A defect pair of a B vacancy defect and Si on the B site in hexagonal BN (at the measured lattice, charge -1, spin 1/2, about C1 symmetry) was studied in PBEsol on HSE06 geometries, where its net spin magnetization summed over all B sites equals 0.04 electrons, its net spin magnetization summed over all N sites equals 0.96 electrons and its net spin magnetization summed over all Si sites equals 0.00 electrons.